Simulation summary

Within HISS + transition-state theory with r2SCAN prefactors, hydrogen interstitial (H_i) in a-In-Ga-Zn-O with In:Ga:Zn = 1:3:6 (structure 3, 154 atoms per cell) (remark: a learned potential made the glass; the activation energy is too high, to judge by measurements) is found to have a log10 of the frequency factor D0 for diffusion in cm²/s, charge +1, 100–400 °C of -2.0.
a single Fe adatom on bare InAs(110) was studied in r2SCAN+rVV10 (remark: this method missed its lab check on barriers; the adatom is metastable, as it's lower once it enters or rearranges the surface; it may sink or react before it hops; it lies within the top layers, so is no ordinary adatom; functionals disagree on its spin), where its minimum activation energy for surface diffusion by hopping equals 0.286 eV and its surface migration energy by the hopping mechanism, second easiest direction equals 1.038 eV.
Within r2SCAN with HSE06 band edges, interstitial chromium in alpha-CaF2 (remark: a lower state may be missing; a charge may not be stable; a further charge may be stable) is found to have a q_min (lowest stable charge state) of -4 e.
Cleavage on the (211) plane of CaO [Fm-3m] (cut between atomic planes 0.98 Å apart, with Ca and O outermost on both sides) was studied in r²SCAN (remark: on a k-mesh that may miss the band edges), where its calculated energy gap Eg with the separation across the cleavage plane rigidly increased by 0.15 Å equals 4.17 eV, its calculated energy gap Eg with the separation across the cleavage plane rigidly increased by 0.3 Å equals 4.06 eV, its calculated energy gap Eg with the separation across the cleavage plane rigidly increased by 0.45 Å equals 3.86 eV, its calculated energy gap Eg with the separation across the cleavage plane rigidly increased by 0.6 Å equals 3.63 eV, its calculated energy gap Eg with the separation across the cleavage plane rigidly increased by 0.8 Å equals 3.31 eV and its calculated energy gap Eg with the separation across the cleavage plane rigidly increased by 1.05 Å equals 2.92 eV.
Interstitial oxygen in AlGaSb2 [P-4m2, no. 115] (ordered alloy, chemical potentials referenced to the elemental phases) was studied in HSE06 (remark: a lower state may be missing; not checked against measurements), where its E_form (EF at midgap) equals -1.76 eV, its most stable charge state with the Fermi level at midgap equals 0.00 e, its defect formation energy at the valence band maximum (q = 0) equals -1.76 eV and its defect formation energy at the valence band maximum (q = -2) equals -0.19 eV.
Within RPBE//rev-vdW-DF2, C2H5 adsorbed on the Ru(0001) surface with 2.5 preadsorbed acetylacetonate ligands per nm² (1.59 nm² cell, acac: acetylacetonate) (remark: the same calculation in rev-vdW-DF2 missed its lab check on clean surfaces) is found to have a reaction energy of formation from gaseous CH4 and gaseous H2 of 1.91 eV.
Within HSE06-D3(BJ)//r2SCAN+rVV10, the reaction Al(CO)2* + 3 F* → Al vacancy + AlF3(CO)2(g) at a top Al atom (originally bonded to 5 F) on (11-20) facet of α-AlF3 (simulation cell with a 1.39 nm² cross-section parallel to the surface) (remark: not checked against measurements; a state may be metastable) is found to have an etch product desorption energy of 3.41 eV.
interstitial O near the interface of amorphous Al2O3 on amorphous InGa3Zn2O8 (0.2 Å into the amorphous Al2O3 from interface 1, bonded to 1 Ga + 1 O at charge +1, bonded to 2 Ga + 1 Zn at charge -2) was studied in HSE06 (remark: one site in one model; a metastable level; its depth differs with its charge; this method missed its lab check; includes rebonding), where its vertical transition level relative to the a-InGa3Zn2O8 valence band maximum, q = -1 → -2 equals 3.85 eV, its E_rel (q: -1 → -2, after the vertical transition) equals 1.99 eV, its vertical transition level relative to the a-InGa3Zn2O8 valence band maximum, q = -2 → -1 equals 0.29 eV, its E_rel (q: -2 → -1, after the vertical transition) equals 1.56 eV and its configuration-coordinate difference ΔQ between the -1 and -2 charge states equals 13.9 amu^½ Å.
Within RPBE//r2SCAN+rVV10, the reaction H2O(g) → O(surface) + H2(g) on surface formed by adsorbing 28.3 O per nm² on clean NiSi(010) (Miller indices in the Pnma cell whose shortest axis is b) (simulation cell with a 1.13 nm² cross-section parallel to the surface) (remark: not checked against measurements; a rebuilt layer, which a real surface needn't reach; r2SCAN+rVV10's magnetism here may be an artefact; the starting surface has a lower form) is found to have a mean reaction energy between zero coverage and this coverage of -1.01 eV.
Within G0W0@ωB97X-D3(BJ)//ωB97X-D3(BJ), gaseous SiFCl2I (name: dichlorofluoroiodosilane) is found to have an electron binding energy of occupied level 1, numbered downward from the highest with degenerate levels taken together of 10.6 eV, an electron binding energy of occupied level 2, numbered downward from the highest with degenerate levels taken together of 12.3 eV, an electron binding energy of occupied level 3, numbered downward from the highest with degenerate levels taken together of 12.5 eV, an electron binding energy of occupied level 4, numbered downward from the highest with degenerate levels taken together of 12.9 eV, an electron binding energy of occupied level 5, numbered downward from the highest with degenerate levels taken together of 13.3 eV and an electron binding energy of occupied level 6, numbered downward from the highest with degenerate levels taken together of 14.0 eV.
Within r2SCAN+rVV10, the reaction Te-O + HF → Te-F + H-O of one molecule with one Te-O bond in amorphous TeO2 (lowest found in a search over such bonds) (remark: this method missed its lab check on reaction energies; a learned potential made the glass; the attacked bond doesn't fully break) is found to have a ΔE_rxn (vs. free molecule + empty glass, negative = favourable) of -1.18 eV.
Within r2SCAN+rVV10, the band of the Ga-O stretch of O bonded to Ga and Si (mixed with the Si-O stretch of O bonded to Ga and Si; symmetric Si-C stretch of CH3 bonded to Si; one mode per cell) at the reacting site after the step O-H* + SiMe3(NMe2) → O-SiMe3* + HNMe2 on amorphous InGaZnO4 with 6.9 OH per nm² (1.2 nm² cell) (remark: one small patch, and a learned potential made the glass; the product may have lower forms) is found to have a mean bond distance of the stretching bonds of 1.778 Å, a longitudinal Cartesian force constant between the bonded atoms of 19.3 eV/Å² and a share of the assigned vibration in the band of 47 %.